First-principles data

crystal  space group  case  functional  remark  hole mass (harmonic mean over directions) [m_e]
CsRbH2Cl4  I422  external pressure of 1 GPa  HSE06  doubtful  1.474
LiLuNiPb  F-43m  (001) plane strained biaxially by +1.5%  rev-vdW-DF2  doubtful: the gap is so narrow that the bands may be inverted  0.217
Rb2AgRhCl6  Fm-3m  -  GGA-PBEsol  -  2.431
CsF (caesium fluoride)  Fm-3m  keeping the TlF lattice  LDA  -  1.160